Calculated properties

* AuSbO$_{2}$ (C2/m): PBEsol Sb-site bond length averaged over the 6 nearest neighbours 2.387 angstrom
* InGaAl4Sb2As4 (C2/m): r2SCAN Sb-site bond length averaged over the 6 nearest neighbours 2.898 angstrom
* YSbCu2Te4 (P2/m): r2SCAN Sb-site bond length averaged over the 6 nearest neighbours 3.064 angstrom
* Li$_{5}$SbO$_{5}$ (C2/m): HSE06 Sb-site bond length averaged over the 6 nearest neighbours 1.978 angstrom
* ordered Sb$_{2}$S$_{0.5}$Se$_{2.5}$ (C2/m): r2SCAN Sb-site bond length averaged over the 6 nearest neighbours 2.906 angstrom
* SrSbO$_{3}$ (C2/m): r2SCAN Sb-site bond length averaged over the 6 nearest neighbours 2.127 angstrom
* LuSbO$_{4}$ (P2$_{1}$/c): HSE06 Sb-site bond length averaged over the 6 nearest neighbours 1.980 angstrom
* Ca$_{2}$CrSbO$_{6}$ (C2/m): r2SCAN Sb-site bond length averaged over the 6 nearest neighbours 1.977 angstrom